DFT results

compound & symmetry & functional & net magnetic moment [μB per atom] \\
\hline
monoclinic KTiPSe$_5$ & C2/m & r2SCAN+rVV10 & 0.00 \\